Task: estimate the r2SCAN result for Ga1 In1 Mg4 in #12.
Answer: electrons per atom (filled shells, Ga 4p) 3.2 and band centre from the Fermi level (filled shells, Ga 4p) -2.76 eV

Q: What does r2SCAN+rVV10 give for CIPS (CuInP2S6)?
A: The quadrupole coupling size (In) is 18.2 MHz and the highest NQR line (In) is 2.88 MHz.

Task: estimate the r2SCAN result for Ag2 Ca1 S4 Si1 in #23.
Answer: hole mass (along c) 0.32 m_e, hole mass (along a) 0.32 m_e and hole mass (along b) 1.1 m_e

Task: estimate the r2SCAN result for the 189Os Mössbauer parameters of K2 O5 Os1 Sr1 in #71.
Answer: isomer shift against a source of ¹⁸⁹Ir (Os) -0.97 mm/s

Q: What does r2SCAN give for CaInGaO4 in Cmcm?
A: The quadrupole coupling size (In) is 258 MHz, the highest NQR line (In) is 41.6 MHz, the field gradient Vzz (Ga) is 4.73 ×10²¹ V/m², the field gradient's asymmetry (Ga) is 0.16, the quadrupole coupling size (Ga) is 19.6 MHz and the highest NQR line (Ga) is 9.82 MHz.

Task: estimate the r2SCAN result for ErAl3 in Pm-3m.
Answer: absorption of a small sphere in water (400 to 700 nm) 8.8 μm²/μm³ and absorption of a small sphere in water (700 to 1350 nm) 5.4 μm²/μm³

Task: estimate the r2SCAN+rVV10 result for C9H13N3OSSn in P21.
Answer: energy above hull 319 meV/atom, cohesive energy 4.43 eV/atom, density 1.78 g/cm³ and formation energy with spin-orbit coupling -0.017 eV/atom

Task: estimate the r2SCAN result for Ca2Rh3P2 in C2/m.
Answer: mean Bader charge (Ca) 1.37 e, mean Bader charge (Rh) -0.52 e and mean Bader charge (P) -0.60 e